## NaTlSe2 (space group R-3m)
DFT-PBEsol results
formation energy: -0.50 eV per atom

## TaPdZn2 (space group P4/mmm)
PET-OMat-S (machine-learned potential) results
lowest optical phonon at the zone centre (negative if imaginary): 98.84 cm⁻¹